Simulation summary

C14 TaCo2, (10-10) face, d_slab = 12.4 Å by r2SCAN+rVV10 (remark: doubtful: it includes the strain energy of another functional's geometry) -> γ_surf 3.25 J/m^2
rhombohedral TlIn (R-3m, no. 166), (10-10) face, d_slab = 7.0 Å by DFT-PBE -> γ_surf 0.26 J/m^2
orthorhombic IrPtSi2 (Pmn2_1, no. 31), (100) face, d_slab = 7.1 Å by PET-OMat-S (machine-learned potential) -> γ_surf 1.76 J/m^2
rock-salt lanthanum monoselenide (Fm-3m, no. 225), (110) face, d_slab = 12.8 Å by PET-OMAD-S (machine-learned potential) -> γ_surf 0.70 J/m^2
rhombohedral AuAlTe2 (R3m, no. 160), (11-20) face, d_slab = 4.5 Å by SevenNet-0 (machine-learned potential) -> γ_surf 0.04 J/m^2
Mg3Cd (Pm-3m), (111) surface, 7.5 Å film by DFT (LDA) -> γ_surf 0.66 J/m^2
trigonal BaSrZnAs2 (P3m1, no. 156), (11-20) face, d_slab = 4.4 Å by PET-OMat-S (machine-learned potential) -> γ_surf 0.48 J/m^2
trigonal Zn2SeTe (P3m1, no. 156), (11-20) face, d_slab = 4.1 Å by DFT-PBEsol -> γ_surf 0.26 J/m^2
trigonal Ga3P2As (P3m1, no. 156), (11-20) face, d_slab = 7.8 Å by DFT (LDA) (remark: doubtful: it includes the strain energy of another functional's geometry) -> γ_surf 0.93 J/m^2
stishovite (silicon dioxide) (P4_2/mnm, no. 136), (110) face, d_slab = 9.0 Å by DFT (LDA) (remark: doubtful: it includes the strain energy of another functional's geometry) -> γ_surf 1.68 J/m^2 [lab value: SiO2 (phase not stated): mean surface energy 0.287 J/m² (surface free energy in vacuo)]
orthorhombic WVO4 (Cmmm, no. 65), (100) face, d_slab = 6.6 Å by DFT-PBE -> γ_surf 0.70 J/m^2
AlTaO4 (I41md), (110) surface, 4.6 Å film by PET-OMAD-S (machine-learned potential) -> γ_surf 1.21 J/m^2